First-principles data

| compound | symmetry | system | functional | remark | result | observed |
|---|---|---|---|---|---|---|
| WTiSi2 | P-6m2 | - | r2SCAN | - | average DOS within approximately ±0.4 eV of the Fermi level 0.463 states/eV per atom | - |
| HfGeO4 | I-4m2 | (100) surface, 5.8 Å film | PBE | - | surface energy per unit area 0.74 J/m^2 | - |
| germania | P4₃2₁2, #96 | - | PBEsol | - | ΔE_f -1.65 eV per atom | GeO2 (phase not stated): formation enthalpy -580 kJ/mol (298 K) |
| 2H-tungsten diselenide | P6₃/mmc, #194 | Seᵢ⁰ center, biaxially strained by +0.5% in the (0001) plane, supercell of 24 atoms, tungsten-rich | rev-vdW-DF2 | - | formation enthalpy 4.81 eV | - |
| AlIn3P2AsSb | Pmm2 | - | PBEsol | - | density ρ 4.875 g/cc; average nearest-neighbour interatomic distance 2.521 Å; unit-cell parameter a 4.250 Å; unit-cell parameter b 8.426 Å; unit-cell edge length c 5.993 Å; average distance d_avg from In to the 4 nearest atoms 2.623 Å | - |
| Ge3 Si1 | C2/m, #12 | (100) surface, 13.0 Å thick hydrogen-passivated film | PBEsol | - | ionization potential 4.47 eV | - |
| NiTeSe | P3m1 | - | rev-vdW-DF2 | - | average DOS within approximately ±0.4 eV of the Fermi level 0.503 states/eV per atom | - |
| elpasolite Rb₂KGaF₆ | - | Na(K) center, 1 out of 4 | MACE-MPA-0 (machine-learned potential) | - | substitutional energy 0.07 eV | - |
| InS | - | Sb substituting for S in a sheet, 12.5% Sb | HSE06 | - | calculated largest energy gap near the Fermi level 1.620 eV; net μ_spin per cell 1 μB; maximum local spin moment 0.259 μB | - |
| Ga3 Mg1 | P6₃/mmc, #194 | Mg(Ga)⁰ center, supercell size: 24 atoms, chemical potential limit: Mg-rich | BLYP | doubtful: it includes the strain energy of another functional's geometry | formation enthalpy -0.33 eV | - |
| NiAs-type chromium antimonide | - | (10-10) surface, 6.7 Å thick layer | AM05 | - | magnetization M 1.42 μB per atom | - |
| B20 MnSi | P213 | (001) surface, 4.5 Å film | LDA | doubtful: it includes the strain energy of another functional's geometry | surface energy per unit area 2.81 J/m^2 | - |
| Cl12 Cs1 Pt2 Rb3 | P-4m2, #115 | - | PBE | doubtful | harmonic mean of the directional hole effective masses 3.174 m_e | - |
| Cd1 Mg1 Se4 Zn2 | P-42m, #111 | - | PBE | doubtful | total (electronic + ionic) dielectric constant 10.0 | - |
| RhCuAl4 | I422 | - | PET-MAD-S 1.6 (machine-learned potential) | - | Hill-averaged shear modulus G_H 18.33 GPa; Young's modulus (Voigt–Reuss–Hill average) 52.16 GPa; C11 139.6 GPa; C12 133.4 GPa; C13 82.94 GPa; C33 143.3 GPa | - |
| HfSTe | - | sheet | PBE | doubtful | work function φ 4.59 eV | - |
| WMoSi4 | C2/m | (100) surface, 11.7 Å film | PBE | - | work function φ 4.51 eV | - |
| B2 MnHg | - | V(Mn)⁰ center, supercell size: 32 atoms, chemical potential limit: Hg-rich | PET-OMat-S (machine-learned potential) | - | formation enthalpy 0.16 eV | - |
| Ta3Si2Ge4 | C2 | - | MACE-MPA-0 (machine-learned potential) | - | ΔE_f -0.29 eV per atom | - |
| Bi1 Sb3 Se3 Te3 | - | V(Se)⁰ center (next to 1 Bi and 5 Sb) in a sheet, simulation box of 20 atoms | r2SCAN+D4 | doubtful | ionization potential 4.38 eV | - |
| Ga2Sc3InN6 | Cm | - | PBEsol | doubtful | m_e* 0.39 m_e | - |
| lead(II) bromide | R-3m, #166 | sheet, 1 ML | PET-OMat-S (machine-learned potential) | doubtful: it includes the strain energy of another functional's geometry | ΔE_f -1.08 eV per atom | - |
| cubic manganese hexafluorozirconate | Fm-3m, #225 | Hᵢ⁰ center, simulation box of 32 atoms | r2SCAN | - | net μ_spin per cell 21 μB; maximum local spin moment 4.633 μB | - |
| tungsten mononitride | P6₃mc, #186 | - | PBEsol | - | average DOS within approximately ±0.4 eV of the Fermi level 0.665 states/eV per atom | - |
| Cd1 Mg1 Te2 | P4/mmm, #123 | In(Cd) center, 1 out of 8 | LDA | - | average DOS within approximately ±0.4 eV of the Fermi level 0.186 states/eV per atom | - |
| K1 Ni2 Se2 | I4/mmm, #139 | (100) surface, 3.9 Å thick layer | LDA | - | average DOS within approximately ±0.2 eV of the Fermi level 0.832 states/eV per atom | - |
| Fe2 Ni1 | C2/m, #12 | (100) surface, 6.1 Å thick layer | r2SCAN | - | magnetization M 2.14 μB per atom | - |
| S2 Se2 Sn1 Zr1 | P2/m, #10 | sheet, 2 monolayers | rVV10 | - | average DOS within approximately ±0.2 eV of the Fermi level 0.171 states/eV per atom | - |
| Al4PAs2Sb | P-42m | Se substituting for P, 1 in 8 | r2SCAN | - | unit-cell parameter a 5.758 Å; unit-cell edge length c 5.756 Å; average distance from the dopant site to its 4 nearest neighbors 2.582 Å; volume change per atom 0.279 % | - |
| rock-salt silver chloride | Fm-3m, #225 | V(Ag)⁰ center, simulation box of 32 atoms | GFN1-xTB (tight binding) | - | calculated largest energy gap near the Fermi level 1.935 eV; calculated HOMO-LUMO energy gap ΔE_HL 0.000 eV | undoped AgCl (NaCl-type, Fm-3m): band gap 3.25 eV (single crystal, indirect, optical absorption) |
| Cd1 S3 Te1 Zn3 | Cm, #8 | - | BLYP+D3 | - | volume per atom 23.8 Å^3/atom | - |
| costibite CoSbS | Pmn21 | (100) surface, 5.4 Å film | PBE | - | magnetization M 0.16 μB per atom | - |